Calculated properties

crystal & case & method & remark & result \\
\hline
amorphous In-Ga-Zn oxide (In:Ga:Zn = 3:1:2) & In atom (bonded to 5 O; to 6 O without the defect; 2.56 Å from the defect) at an O vacancy (charge +2; the missing O was bonded to 3 In and 1 Zn; nearest metals In at 2.4 Å, In at 2.5 Å, In at 2.6 Å, Zn at 2.8 Å and In at 3.5 Å) & HSE06 on r2SCAN geometries & such values missed their lab check, which had only other elements; a learned potential made the glass & ¹¹⁵In quadrupole coupling C_Q (eQV_zz/h) -262 MHz \\
a-InGaZnO$_4$ & O atom (neighbours Zn at 1.89 Å (which has 4 O), Ga at 1.97 Å (6 O), In at 2.19 Å (6 O), In at 2.34 Å (7 O); 2.52 Å from the defect) at interstitial H (charge 0; as H on metal; nearest metals Zn at 1.8 Å, Zn at 2.3 Å, In at 3.2 Å, Ga at 3.2 Å and In at 3.3 Å) & r2SCAN meta-GGA & a learned potential made the glass; the structure isn't a minimum in HSE06; this form is never the stable one in HSE06 & one-third of the trace of the ¹⁷O hyperfine tensor -32.4 MHz; ¹⁷O HFC tensor principal value of least magnitude -13.1 MHz; principal value of A(¹⁷O) with the second-largest magnitude -13.3 MHz; largest-magnitude ¹⁷O A-tensor principal component -70.8 MHz \\